DFT results

hybrid DFT (HSE06) gives La2YIn3Se5S in P1 a ΔE_mix vs. C2/m La2YIn3S6 and C2/m La2YIn3Se6 of -1.144 meV atom⁻¹.
DFT-PBEsol predicts that Ba5SnS6 in C2/m has a compression modulus of 48 GPa.
rVV10 predicts that a neutral Te vacancy (V(Te)) (site 2 of 3) in Pt5S4Se3Te3 in P3m1 (45-atom supercell, referenced to the pure elements) has a formation energy of 1.60 eV.
DFT-PBEsol predicts that Hg substituting for Zn (Hg(Zn)) in Mg5Zn in R32 (sublattice concentration 1/8) (remark: doubtful) has a DOS near E_F (about ±0.4 eV) of 0.333 states/eV per atom.
PET-OMat-S (machine-learned potential) predicts that a neutral Ru vacancy (V(Ru)) (site 1 of 4) in Nb3Ru7Ir2 in P-4m2 (48-atom supercell, referenced to the pure elements) has a formation energy of 2.08 eV.
hybrid DFT (HSE06) predicts that a sheet of ScSbSe3 has a computed largest energy gap near the Fermi level of 1.308 eV and a computed gap between the highest occupied and lowest unoccupied levels of 1.308 eV.
DFT-PBEsol predicts that a neutral Ru antisite on the Na site (Ru(Na)) in NaSr2RuO6 in P2_1/c (40 atoms/cell) (remark: doubtful: the moment doesn't fit the electron count, so bands are partly filled on this k-mesh) has a computed gap between the highest occupied and lowest unoccupied levels of 0.000 eV.
SOGGA gives a sheet of TaCo2Te3 in P21/m (2 layers) a vacuum work function of 4.35 eV.
DFT (r2SCAN) predicts that CoPdSb2 in P-3m1 has a lattice constant a of 3.976 Å, a unit cell dimension c of 5.388 Å, a density of 9.206 g/cm³, an avg. NN distance r_NN of 2.604 Å and a min. internuclear distance of 2.574 Å.
WC gives FePt3 in P6_3/mmc (remark: doubtful) a spin polarisation near the Fermi level of -23.66 %.
PET-MAD-S 1.6 (machine-learned potential) predicts that the AgCu8 (10-11) surface in R-3 (11.3 Å thick) has a surface energy σ of 1.84 J m-2.
DFT (r2SCAN) predicts that La substituting for Sr (La(Sr)) in Sr2CoB2O6 in C2/m (sublattice concentration 1/6) (remark: not the ground state) has a lattice constant a of 9.204 Å, a lattice parameter b of 5.098 Å, a unit cell dimension c of 6.071 Å, a mean dopant-site bond length (CN = 9) of 2.587 Å and a volume change per atom of 0.898 %.
DFT (r2SCAN) predicts that Ni7PtSi4 in I-42m has a volume per atom of 12.6 Å^3/atom.
hybrid DFT (HSE06) predicts that the (110) surface plane of Cu2CdGeSe4 (copper cadmium germanium selenide) in Pmn2_1 (10.4 Å thick) has a valence band maximum below the vacuum level of 5.46 eV.
r2SCAN+rVV10 gives NbVO5 in Pmn2_1 a volume per atom of 13.0 Å^3/atom.
PBEsol+DMFT gives the MgFeIr2 (110) surface in Fm-3m (4.3 Å thick) a largest local d moment surviving at long times in the paramagnet of 2.267 μB and a largest equal-time local magnetic moment of any d shell of 2.603 μB.
DFT (r2SCAN) predicts that WCrFeAl in F-43m (remark: doubtful: the run may have ended in a false, metastable or unconverged electronic or spin state) has a stiffness matrix element C11 of -70.79 GPa and a stiffness matrix element C12 of -195.4 GPa.
DFT-PBEsol predicts that the CrIr2Pd (10-10) surface in R-3m (7.7 Å thick) has a DOS near E_F (about ±0.2 eV) of 1.030 states/eV per atom.
DFT (r2SCAN) predicts that Cs6Tl3Ti3Br16Cl2 in Cm (dopants on nearby sites) has a M_tot per cell of 3 μB and a maximum site-projected spin moment of 0.919 μB.
DFT-PBEsol predicts that La substituting for Y (La(Y)) (next to 3 Ca, 12 Mg and 1 Y) in CaMg8Y3 in P3m1 (sublattice concentration 1/9) has a DOS near E_F (about ±0.4 eV) of 0.978 states/eV per atom.
DFT (LDA) gives MgZr3Ir2NiAlGa in Pm a computed VBM–CBM gap of 0.00 eV.
DFT (r2SCAN) predicts that Fe substituting for Cr (Fe(Cr)) (12-fold site) in Cr23C6 in Fm-3m (sublattice concentration 1/23) has a lattice constant a of 10.47 Å, a mean dopant-site bond length (CN = 12) of 2.471 Å and a volume change per atom of -0.380 %.
DFT (r2SCAN) gives Cd substituting for Tl (Cd(Tl)) in CsHgTlCl6 in P312 (sublattice concentration 1/6) a lattice constant a of 6.856 Å, a unit cell dimension c of 7.808 Å, a mean dopant-site bond length (CN = 6) of 2.637 Å and a volume change per atom of -0.380 %.
DFT-PBEsol predicts that a neutral Nb antisite on the Zr site (Nb(Zr)) (4-fold site) in LaZr2NbO8 in I-4 (24-atom supercell, referenced to the pure elements) has a formation energy of 3.17 eV.
DFT (r2SCAN) gives Cd substituting for Al (Cd(Al)) (5-fold site) in YAg2Al2 in Cmme (sublattice concentration 1/12) a lattice constant a of 6.021 Å, a lattice parameter b of 6.059 Å, a unit cell dimension c of 10.98 Å, a mean dopant-site bond length (CN = 5) of 2.722 Å and a volume change per atom of 1.350 %.
r2SCAN+D3(BJ) gives P substituting for Te (site 3 of 6) in MgHg2Te3 in P3m1 (1 in 18) a substitution energy E_sub of 1.28 eV.
BEEF-vdW predicts that Cs2KRbMg2Cd2Sb4 in Fmm2 (remark: doubtful: the gap is so narrow that the bands may be inverted) has a m_e* of 0.12 m_0.
DFT (r2SCAN) predicts that the (010) surface of YAgSnTe3 in P21/m (8.5 Å film) has a surface energy σ of 0.34 J m-2.
DFT (LDA) gives Sn substituting for Y (Sn(Y)) in Y2C3N6 in C2/m (sublattice concentration 1/6) (remark: doubtful: it includes the strain energy of another functional's geometry) a substitution energy E_sub of 6.87 eV.
DFT-PBEsol predicts that the BaPdZn2 (11-20) surface in R3m (4.4 Å thick) has a vacuum work function of 2.55 eV.
BEEF-vdW predicts that the Hf5N4 (100) surface in I4/m (10.6 Å thick) has a DOS near E_F (about ±0.2 eV) of 0.502 states/eV per atom.
DFT-PBEsol predicts that a neutral Mg vacancy (V(Mg)) (11-fold site) in Mg8ScPt6 in R-3 (30 atoms/cell) has a DOS near E_F (about ±0.4 eV) of 0.377 states/eV per atom.